Si (elemental silicon), substitutional O impurity by DFT (r2SCAN) → d_min(O–Si), q = -1 1.69 Å, O off-site displacement, q = -1 1.22 Å
ordered Ge0.25Si0.75 (P-4m2), O interstitial, an ordered alloy by DD-RSH-CAM → d_min(O–Si), q = 0 1.60 Å